First-principles data

At the HSE06 level, a Si atom (bonded to 1 N at 1.74 Å and 3 Si at 2.34 to 2.51 Å; bonded to the added N; 1.1 Å into the Si from the interface) at an O vacancy with added NH (charge 0; 0.2 Å into the amorphous Si4O5N2 from the interface) in a stack of Si₄O₅N₂/Si(001) (remark: one small model of the interface) shows a ground-state intrinsic atomic orbital charge q_IAO of Si of 0.44 e.